Simulation summary

formula; space group; system; functional; strain along the (001) plane normal [%]
BaAg2Se2; I4/mmm; (001) plane strained biaxially by +1%; DFT-PBE; -0.865